Within r2SCAN, hexagonal Rb2CmF6 [P-62m] is found to have a calculated band gap with spin-orbit coupling of 0.15 eV. cubic Ag7 Te1 [Fm-3m] was studied in r2SCAN, where its interband ε2 (0.5 eV) equals 78, its interband ε2 (0.75 eV) equals 85, its interband ε2 (1 eV) equals 56, its interband ε2 (1.25 eV) equals 44, its interband ε2 (1.5 eV) equals 30 and its interband ε2 (2 eV) equals 11.